Computed values

In-Ga-Zn oxide (amorphous, 5:1:3 metal atomic ratio), Ga atom (with a share of the trapped electrons; neighbours O at 1.95, 1.98, 2.05 and 2.15 Å; nearest metal Zn at 2.75 Å; 1.56 Å from the defect) at an O vacancy with one H 3.0 Å away (charge -1; as H on metal; the missing O was bonded to 1 Ga and 2 Zn; the metals nearest to the vacant site are Ga at 1.6 Å, Zn at 1.7 Å, Zn at 2.0 Å, Zn at 3.0 Å and Zn at 3.2 Å)
functional: r²SCAN
remark: such values missed their lab check; a learned potential made the glass; it may ionize in a larger cell; metals trap two of the electrons, and in HSE06 such forms are almost never as stable as charge +1
quadrupole coupling C_Q of ⁷¹Ga: -15.2 MHz
field-gradient asymmetry η: 0.20